Calculated properties

[DD-r2SCAN] silicon (Si), oxygen–indium defect pair (O_i–In_Si), net spin 0 μB at charge +1 and 1 μB at charge 0 (remark: other motions may carry the capture; such barriers missed their lab check, and real ones can be far lower): Marcus capture barrier (electron capture at charge +1) = 0.77 eV
[PBEsol ΔSCF on r2SCAN geometries] monoclinic hafnium oxide, zirconium–yttrium defect pair (Zr_Hf–Y_Hf), charge -1, atom: O with 1 Zr at 1.99 Å, 1 Hf at 2.08 Å and 1 Y at 2.17 Å, 2.0 Å from the defect (remark: such values missed their lab check): core-level O 1s binding-energy shift (relative to the same site in the perfect crystal) = -0.53 eV, core-level O 1s binding-energy shift (relative to the mean over O's sites in the perfect crystal) = -0.77 eV
[HSE06] ordered Hf0.5Zr0.5O2 [Cmmm], tantalum interstitial defect, with the pure elements as reservoirs (remark: a lower state may be missing; an unsure finite-size correction; a hybrid suits this metal reservoir poorly; not checked against measurements): formation energy with Fermi level in mid gap = -0.71 eV
[r2SCAN+rVV10] α-cristobalite SiO2(101) surface with 4.9 single silanol groups per nm², band of the O-H stretch of hydrogen-bonded OH bonded to Si (one mode per cell) at the reacting site after the step B-O-H* + HfCl4 → B-O-HfCl3* + HCl (earlier: BCl3 binds at O-H and loses Cl as HCl, then H2O replaces the grafted group's Cl with OH, releasing HCl (twice)), 1.6 nm² cell (remark: the product may have lower forms): mean length of the stretching bonds = 0.983 Å, Cartesian force constant between the bond's two atoms (along the bond) = 39.8 eV/Å², hydrogen-bond length from H to O = 1.77 Å